SnGeSi2O8 in P1 by DFT (PBE) (remark: doubtful: it includes the strain energy of another functional's geometry) => enthalpy of mixing ΔH_mix from the C2 end members GeSiO4 and SnSiO4 -6.333 meV atom⁻¹